With hybrid DFT (HSE06), we obtain for Ca2IrInN in P4/mmm (remark: without LO-TO splitting) a maximum zone-center phonon frequency (no LO-TO splitting) of 792 1/cm.
When unstrained YNbO4 (C2/c) is measured, the band gap is 4.1 eV. With DD-RSH-CAM+SOC, we obtain for tetragonal YNbO4 in I41/a (-0.75% uniaxial strain along [001]) a computed E_gap of 6.73 eV.
With hybrid DFT (HSE06), we obtain for HgCd2ZnTe4 in I-4 a computed smallest direct gap of 1.213 eV.
Calculations on LaGa3Al in I4mm with DFT (r2SCAN) yield a mean density of states in a window of roughly ±0.2 eV centred on EF of 0.331 states/eV per atom, a ħω_p (directional average) of 5.013 eV, a Drude ħω_p (ab-plane component) of 5.768 eV, a ħω_p,c of 2.973 eV, a mean ρ0 × λ over crystal directions of 16.73 10⁻¹⁶ Ω m² and a resistivity–mean free path product in the basal plane of 13.22 10⁻¹⁶ Ω m².